α-germanium, Liᵢ–Ga_Ge center, at the measured lattice, charge 0, atom: Ge with 3 Ge at 2.44 to 2.48 Å, 1 Ga at 2.47 Å and 1 Li at 2.78 Å, 2.5 Å from the defect by DFT-r2SCAN => ground-state Bader charge of Ge -0.17 e, Bader charge difference Δq of Ge (defective minus pristine crystal) -0.17 e